First-principles data

Compound & System & Theory & Remark & Lowest segregation energy relative to an interstitial site in bulk CoSi (negative = favored) [eV] \\
\hline
interstitial F at the coincidence interface of B20 CoSi(001) with two sheets of graphene & one solute atom per 0.77 nm², matched at 4:15 surface cells, rotated by 15°, graphene strained by 0.8% and -3% & r²SCAN+rVV10 & not checked against measurements; an idealized interface, with no sites tried inside the graphene; r2SCAN probably overstates its magnetism; may not be fully relaxed; the host has moments that may be an artifact; the interface was relaxed in a higher electronic state & -5.83 \\